Computed values

When the (11-20) surface of wurtzite AlSb (P63mc) (13.0 Å film) is calculated with LDA, the calculated band gap is 1.05 eV. Experiment gives bulk AlSb (zincblende, F-43m) a band gap of 1.6 eV (0 K).

When a (110) film of YPbPS (about 12 Å thick (on the ordered crystal's own axes), with Sc for the outermost Y) is calculated with PBE, the mean distance to the nearest neighbour is 2.744 Å, the height between the outermost atoms is 8.836 Å and the distance from a replaced site to the nearest atom of the rest of the film is 2.531 Å.

When SnGe2S3Se3 (P31m) is calculated with PBE+D3(BJ), the lattice constant a is 6.222 Å, the lattice constant c is 5.910 Å, the density is 5.003 g/cm³, the mean distance to the nearest neighbour is 2.509 Å and the mean spacing of the layers is 5.910 Å.

We ran LDA on the (100) surface of Cu2SrO3 (Cmmm) (7.8 Å slab) and found that its density of states within about 0.2 eV of the Fermi level is 0.702 states/eV per atom.

We ran PBEsol on a neutral nitrogen-site vacancy (VN) in rock-salt zirconium(III) nitride (Fm-3m) (supercell size: 32 atoms, chemical potential limit: Zr-rich) and found that its defect formation energy is -0.41 eV.

We ran MACE-MPA-0 (machine-learned potential) on a 2D sheet of SnCuO2 (P4mm) (layer number N = 1) (remark: doubtful: it includes the strain energy of another functional's geometry) and found that its energy of formation is -0.96 eV per atom.

When the (10-10) surface of WZ indium monophosphide (3.6 Å slab) is calculated with PBE, the ionization potential is 5.31 eV. In the lab, InP (F-43m) shows an ionisation energy of 5.7 eV (photoemission threshold).

We ran PBEsol on the (101) surface of WMoSi4 (P4/mmm) (5.9 Å film) and found that its density of states within about 0.2 eV of the Fermi level is 0.642 states/eV per atom.

When yttrium orthoniobate (P2/c) is calculated with PBE, the calculated band gap is 3.34 eV. Measurements on YNbO4 (C2/c) find an optical gap of 4.3 eV (luminescence excitation spectrum).

When Sn3S4Se2 (C2/m) is calculated with vdW-DF-C09, the energy of formation is -0.52 eV per atom.

When a sulfur-for-chlorine substitution (SCl) in KCsHCl (P4mm) (1 of 8 replaced) is calculated with PET-OMat-S (machine-learned potential), the substitution energy is 2.49 eV.

When the (100) surface of MgLi2 (Cmcm) (9.8 Å slab) is calculated with PBE, the density of states within about 0.2 eV of the Fermi level is 0.543 states/eV per atom.

We ran PBEsol on a neutral aluminum-site vacancy (VAl) in ordered ScIn0.5Al0.5O3 (R3) (calculated in a cell of 40 atoms) and found that its net spin moment of the cell is 3 μB and its largest spin moment on one atom is 0.320 μB.

We ran LDA on In3PAs2 (C2) and found that its lowest optical phonon at the zone centre (negative if imaginary) is 53.51 cm⁻¹.

When a 2D sheet of Zn2AsBr (R3m) (thickness of 3 layers) is calculated with PBE+D3 (remark: doubtful), the work function is 3.92 eV.

When the (100) surface of SiGeN2O (P21) (4.8 Å slab) is calculated with r²SCAN, the ionization potential is 7.11 eV.

We ran r²SCAN on a lead-for-indium substitution (PbIn) (site 2 of 5) in AlIn5As6 (P1) (1 of 20 replaced) and found that its lattice constant a is 4.278 Å, its lattice constant b is 8.562 Å, its lattice constant c is 9.586 Å, its mean distance from the doped site to its 4 nearest neighbours is 2.763 Å and its change in volume per atom is 1.143 %.

When the (010) surface of W3Mo (Immm) (9.0 Å film) is calculated with PBE, the mean distance to the nearest neighbour is 2.689 Å, the distance between the film's outermost nuclei is 6.618 Å and the shortest distance between two atoms is 2.681 Å.

We ran r2SCAN+rVV10 on the (110) surface of Al2GaScP4 (P4/mmm) (12.9 Å slab) and found that its density of states within about 0.2 eV of the Fermi level is 0.293 states/eV per atom.

We ran PBEsol on ordered AgIn0.5Al0.5Se2 (I-4) and found that its energy of formation is -0.47 eV per atom.

We ran r2SCAN+rVV10 on the (010) surface of In2Sc2YN5 (Imm2) (9.2 Å slab) and found that its ionization potential is 4.07 eV.

When a neutral oxygen interstitial (O_i) in ordered Sn0.5Si0.5O2 (C2221) (24-atom simulation cell, with respect to the elemental phases) is calculated with r²SCAN, the defect formation energy is 1.64 eV.

When Ni2PtPdTi4Si4 (Pm) is calculated with PBE, the density is 7.096 g/cm³, the mean distance to the nearest neighbour is 2.435 Å, the lattice constant a is 6.274 Å, the lattice constant b is 3.724 Å, the lattice constant c is 7.238 Å and the β of the conventional cell is 90.09 °.

We ran r2SCAN+D3(BJ) on a 2D sheet of Bi2Sb4Se6Te3 (C2/m) (layer number N = 1) and found that its mean electron mass is 0.12 electron masses.

When ordered Sr0.5Ca0.5TiO3 (I-42m) is calculated with PBE (remark: doubtful: it includes the strain energy of another functional's geometry), the energy of formation is -3.13 eV per atom.

When Mo2ZrN3 (Cmc21) is calculated with PBEsol, the energy of formation is -0.96 eV per atom.

When neutral iron on the lanthanum site (FeLa) in AlFeLa2O6 (R-3) (40-atom simulation cell, with respect to the elemental phases) is calculated with r2SCAN+rVV10 (remark: not the ground state), the defect formation energy is 7.88 eV.

We ran revPBE+D3(BJ) on the (100) surface of AlGaInN3 (P21) (14.7 Å slab) and found that its electron affinity is 3.63 eV.

When the (11-20) surface of ordered Ga0.5Al0.5Sb (R3m) (8.8 Å slab) is calculated with RPBE, the calculated band gap is 0.77 eV.

When the (11-20) surface of TiSiC2 (P3m1) (8.0 Å slab) is calculated with PBE, the electron affinity is 3.62 eV.

We ran r²SCAN on the (100) surface of SnNi2Sc2 (P4/mbm) (10.7 Å slab) (remark: doubtful: it includes the strain energy of another functional's geometry) and found that its surface energy is 1.52 J/m².

When the (010) surface of Bi2Sb2Se3Te3 (Cm) (6.3 Å film) is calculated with PBE+D3, the electron affinity is 4.17 eV.